First-principles data

r²SCAN+rVV10 gives Tl₂Sc₂US₆ (C2/m) an average volume per atom of 25.9 Å³/atom.
r²SCAN+SOC gives CsV₃O₆(TeO₃)₂ (P6₃) a spin-orbit-induced spin splitting in the valence band of 0.00 meV and a spin splitting Δ_CB of 16 meV.
r2SCAN predicts that Hf₃Pd₄Ge₂Si₂ (Immm) has a CIELAB lightness L* of 75, a CIELAB a* (+ red, − green) of 2, a b* coordinate in CIELAB colour space of -2 and a C* (CIELAB color) of 2.
r2SCAN gives SrIr₂GaGe (P4/nmm) a DOS at E_F with SOC of 0.37 per eV per atom.
r2SCAN predicts that Zr₃Pt₃As₄ (I4̄3d) has a modulus of rigidity of 44.6 GPa, a Young's modulus E of 122 GPa, a transverse contraction ratio of 0.37, a mass density of 10.4 g/cm³, a bulk modulus −V(∂P/∂V) of 153 GPa and a universal elastic anisotropy index of 0.26.
r2SCAN gives HfZrFe₂ (Fm3̄m) a 5d-projected local density of states at the Fermi level per eV per hafnium atom of 0.25, a 4d-projected local density of states at the Fermi level per eV per zirconium atom of 0.26 and a 3d-projected local density of states at the Fermi level per eV per iron atom of 0.33.
r2SCAN gives Ca3Ni2Sn3 (Cmcm) a mean imaginary dielectric constant ε₂ due to interband transitions at wavelengths of 800 to 2500 nm of 23.
r²SCAN+U+rVV10 predicts that CaMnCl4 (P2/m) has an average volume per atom of 25.1 Å³/atom.
r²SCAN+rVV10 predicts that Tl3ScPu2S6 (C2/m) has an electron effective mass m_e* along the b direction of 28 m₀.
r2SCAN gives WIr₃Ga₂ (P4/mmm) a plasma frequency of 5.64 eV, a square root of the mean-square Fermi velocity of 7.00 ×10⁵ m/s, a resistivity–mean free path product (ρλ) of 11.8 ×10⁻¹⁶ Ω m², a minimum plasma frequency of 5.31 eV, a largest principal plasma frequency of 5.80 eV and a ρλ product along the best axis of 11.0 ×10⁻¹⁶ Ω m².
r2SCAN gives Ba3Cu4Al4 (I-43m) a NN Cu–Al separation of 2.59 Å and a NN Ba–Cu separation of 3.28 Å.
r2SCAN predicts that Pd₃PtSn (Pnma) has a Pd 4d orbital occupancy per atom of 9.3, a Pd 4d-band center vs. E_F (occupied states) of -2.80 eV, a Pt 5d orbital occupancy per atom of 9.1, a Pt 5d-band center vs. E_F (occupied states) of -2.89 eV, a Sn 5s orbital occupancy per atom of 1.4 and a Sn 5s-band center vs. E_F (occupied states) of -8.11 eV.
HSE06 predicts that Sb₃NS₃ (P6₃/m) has a calculated smallest direct gap of 1.32 eV, a calculated band gap with SOC of 1.25 eV and a calculated direct band gap with SOC of 1.29 eV.
r²SCAN+rVV10 predicts that C₁₅H₁₀ClFO (P1̄) has a C 2p orbital occupancy per atom of 2.8, a mean energy of the filled carbon 2p states measured from the valence band edge of -4.86 eV, a H 1s orbital occupancy per atom of 0.7, a mean energy of the filled hydrogen 1s states measured from the valence band edge of -5.85 eV, an O 2p orbital occupancy per atom of 4.6 and a mean energy of the filled oxygen 2p states measured from the valence band edge of -2.93 eV.
r2SCAN predicts that Li₂PbZrF₈ (I4̄) has a F 2p orbital occupancy per atom of 5.6 and a mean energy of the filled fluorine 2p states measured from the valence band edge of -2.82 eV.
r2SCAN predicts that Ti8GeBi2 (C2/m) has an average atomic basin volume of titanium from Bader analysis of 14.8 Å³, an average atomic basin volume of germanium from Bader analysis of 23.6 Å³ and an average atomic basin volume of bismuth from Bader analysis of 28.7 Å³.
r2SCAN predicts that PaFe₂B₆ (Immm) has an unscreened plasma energy of the conduction electrons of 2.81 eV, a lowest bare plasma energy over all polarisations of 2.72 eV, a lowest-energy plasmon of 21.85 eV, a solar absorptance of an opaque sample of 45 %, a luminous transmittance T_lum for a 10 nm thin film of 20 % and a spectral extent of optical hyperbolicity of 0.00 eV.
r²SCAN+U predicts that Cs2NpO2Br4 (C2/m) has an average volume per atom of 33.6 Å³/atom.
r²SCAN+rVV10 predicts that Sb2As (C2/m) has a spectral extent of optical hyperbolicity of 0.00 eV and a mean imaginary dielectric constant ε₂ due to interband transitions at wavelengths of 800 to 2500 nm of 55.
r2SCAN predicts that BaPt2BiAs (P21/m) has an average atomic basin volume of barium from Bader analysis of 26.1 Å³, an average atomic basin volume of platinum from Bader analysis of 25.4 Å³, an average atomic basin volume of bismuth from Bader analysis of 26.5 Å³ and an average atomic basin volume of arsenic from Bader analysis of 21.2 Å³.
r2SCAN predicts that Ta₄ZnGaC₂ (P6̄m2) has a K_0 of 201 GPa.
r2SCAN gives La₃O₃Se (R3̄) a single-crystal elastic constant C11 of 143 GPa, a single-crystal elastic constant C12 of 65.8 GPa, a single-crystal elastic constant C13 of 52.8 GPa, a single-crystal elastic constant C33 of 130 GPa, a single-crystal elastic constant C44 of 48.9 GPa and a single-crystal elastic constant C14 of 0.1 GPa.
HSE06 predicts that Pb₂Cu₃B₄O₁₁ (P2/c) has a largest sphere-integrated Cu moment magnitude of 0.74 μ_B.
r2SCAN predicts that LiPu₄Tl₅ (P4/mmm) has a resistivity–mean free path product along the worst axis of 69.1 ×10⁻¹⁶ Ω m².